Calculated properties

La₃MgO (Pmmm) was studied in HSE06, where its heat of formation equals -1.15 eV atom⁻¹.
NiCo (Pm-3m) was studied in PBEsol, where its heat of formation equals 0.17 eV atom⁻¹.
Within LDA, MoWNbTa (Imm2) (remark: doubtful: it includes the strain energy of another functional's geometry) is found to have a heat of formation of -0.11 eV atom⁻¹.
ZnPbTe₂ (P4/mmm) was studied in PBEsol, where its heat of formation equals -0.14 eV atom⁻¹.
Cs2MnF4 (I4/mmm) was studied in vdW-DF, where its heat of formation equals -3.02 eV atom⁻¹.
Sb4SeO7 (P-1) was studied in rev-vdW-DF2, where its heat of formation equals -1.23 eV atom⁻¹.
GaCrZrC (P3m1) was studied in HSE06, where its heat of formation equals -0.36 eV atom⁻¹.
CaPb4Te5 (I4/m) was studied in LDA (remark: doubtful: it includes the strain energy of another functional's geometry), where its heat of formation equals -0.59 eV atom⁻¹.